Calculated properties

InGa4AlN6 (space group P3m1), -2% uniaxial strain along [0001] by revPBE -> calculated E<sub>g</sub> 1.28 eV